TiAl3 (I4/mmm), Cr on Ti's site; RPBE on r2SCAN geometries; μ(Cr): 1.43 μB
MoP (P-6m2), Cr migration by the vacancy mechanism, on Mo's site, paired with a vacancy of Mo; RPBE on r2SCAN geometries; Cr magnetic moment at the saddle point: 0 μB
Mo₂C (No. 60), vacancy-mediated chromium diffusion, substituting for Mo, with an Mo vacancy partner, cell setting a < c < b; PBEsol on r2SCAN geometries; Cr magnetic moment in the lowest-energy configuration: 0 μB
Ti₂N (No. 136), chromium-for-titanium substitution (CrTi); RPBE on r2SCAN geometries; μ(Cr): 1.29 μB
V₂AlC (No. 194), chromium at an interstitial site (Crᵢ); RPBE on r2SCAN geometries; μ(Cr): 0.44 μB
Hf (P63/mmc), Cr migration by the vacancy mechanism, on Hf's site, paired with a vacancy of Hf; r2SCAN; Cr magnetic moment in the lowest-energy configuration: 3.64 μB; defect relaxation volume in the ground state: -13.5 Å3; shortest Cr-Hf distance in the lowest-energy state: 3.04 Å
Ti₂AlC (No. 194), chromium-for-titanium substitution (CrTi); optB86b-vdW on r2SCAN geometries; μ(Cr): 0 μB
IrAl (No. 221), Cr substituting for Al at the (110) antiphase boundary, displacement vector 1/2[11̄1], after lateral displacement from the ideal structure; r2SCAN; magnetic moment of the chromium atom on the lattice site closest to the fault: 2.73 μB; magnetic moment of Cr far from the fault: 2.94 μB